DFT results

compound; space group; system; theory; remark; result
aqueous Si–Si bond cleavage in Si(SiH3)3-SiH3 (a cluster model of silicon) by H2O with the assistance of H3PO4; -; associative pathway, 3 additional explicit waters, etchant concentration 1 mol/L; ωB97M-V/C-PCM//B3LYP-D4; this method missed its lab check; "G(reactant complex) − G(separated reactants) at 25 °C 33.2 kJ/mol; Gibbs energy change from the separated reactants to the first intermediate (adduct) at 25 °C 170.5 kJ/mol; Gibbs free energy ΔG at 25 °C of the second transition state, in which the Si–Si bond breaks, referenced to infinitely separated reactants 189.0 kJ/mol; relative free energy of the bond-cleaved second intermediate bearing a new group on its center (25 °C, sum of isolated reactants set to zero) 171.3 kJ/mol; Gibbs free energy change from the separated reactants to the product complex at 25 °C -1.9 kJ/mol"
As2Se3 glass; -; reaction As-As + HF → As-F + H-As of one molecule with one As-As bond, at one 2.46 Å bond picked as typical, with the attacked As bonded to 2 Se and 1 As, and the leaving As to 2 Se and 1 As at angles of 88° and 105° to the bond, with the molecule beside it, before it reacts; r2SCAN+rVV10; a learned potential made the glass; "separation between the attacked As and the departing As 2.48 Å; interatomic distance from the attacked As center to the F of the reacting molecule 3.44 Å; r(F_mol···H_transferred) 0.96 Å; separation between the departing arsenic and the hydrogen being transferred 3.31 Å"
alpha-Al2O3; R-3c, rhombohedral; substitutional nitrogen impurity at the oxygen site paired with a substitutional carbon impurity at the oxygen site, lowest formation energy configuration for each q; DD-r2SCAN; "the spin is unsure; not checked against measurements"; "charge-state transition level (1+/0) referenced to the VBM 4.61 eV; pressure coefficient of the (+1/0) transition level relative to the valence band maximum -3 meV/GPa; linear pressure coefficient of E_CBM − ε(+1/0) 53 meV/GPa"
4H-SiC(0001) surface with each topmost Si atom terminated by one OH group; -; "band of the torsion of OH bonded to Si (mixed with the motion of the slab's own bonds; 2 modes per cell) at the reacting site before the step O-H* + MoO2Cl2 → O-MoO2Cl* + HCl, supercell cross-section 1.0 nm²"; DFT-PBEsol; "not checked against measurements; an idealized termination; less sure, as it couples to atoms that were held"; surface-normal component of the infrared intensity per cell 0.1 km/mol